When the (11-20) facet of rhombohedral HgBaO2 (#166) (thickness t = 6.3 Å) is calculated with SevenNet-l3i5 (machine-learned potential), the surface energy per unit area is 0.36 J/m^2.
When a neutral As-on-Mo antisite (site 2 of 3) in NbMo3As4 (Pm) (under -1% of biaxial strain in the (001) plane (on the ordered crystal's own axes), 32-atom cell, from the pure elements) is calculated with PBEsol, the defect formation energy is 2.07 eV.
When monoclinic ordered W0.75Mo0.25 (#11) is calculated with PET-OMAD-S (machine-learned potential), the volume is 15.6 Å³/atom.
When the (010) facet of monoclinic ordered Mg0.5Zn0.5S0.25Te0.75 (#8) (thickness t = 10.6 Å) is calculated with PBE, the ionization potential (IP) is 5.50 eV.
When rhombohedral Bi2SSeTe (#160) is calculated with LDA, the calculated bandgap is 0.19 eV.
When the (010) facet of orthorhombic AuPd2Mn3 (#65) (thickness t = 6.0 Å) is calculated with PBEsol, the DOS near E_F (about ±0.2 eV) is 0.603 states/eV per atom, the near-E_F spin polarization is -41.87 % and the largest local spin magnetic moment μ_spin is 4.138 μB.
We ran PBE+D3 on a 2D form of monoclinic Bi3SbTe6 (#8) (2-layer) and found that its calculated min. direct gap is 0.551 eV.
We ran PBE on a neutral niobium vacancy in C15 Cr2Nb (#227) (periodic cell with 24 atoms) (remark: doubtful: the average over energy may be far from the value at the Fermi level itself, and can even change the other way) and found that its DOS near E_F (about ±0.4 eV) is 0.975 states/eV per atom.